* freestanding (001)-oriented Hf0.5Zr0.5O2 thin film 6 cation layers thick, cut from the ferroelectric orthorhombic Pca2_1 phase, P ∥ c, alternating Hf/Zr planes, 2 H2O(ads) per face and 1 H⁺ moved (P+ face → P− face) per 26 Å²: HSE06 on r²SCAN+rVV10 geometries (remark: not checked against measurements; sensitive to the arrangement of H) ΔE_vac (P+ surface minus P− surface) 0.66 eV
* freestanding (001)-oriented HfO2 thin film 6 cation layers thick, cut from the ferroelectric orthorhombic Pca2_1 phase, polar c axis, 2 H2O adsorbed on each surface per 26 Å² cell, surfaces labeled by the as-cut polarization: r²SCAN+rVV10 (remark: not checked against measurements; the film left that phase as it relaxed, and what it became depends on the search; sensitive to the arrangement of H) ΔE_vac (P+ surface minus P− surface) 0.01 eV